DFT results

EuSiSb2 (P3m1) | MACE-MPA-0 (machine-learned potential) | bulk modulus: 29 GPa
ordered InP0.5Sb0.5 (P-4m2) | vdW-DF-cx | bulk modulus: 50 GPa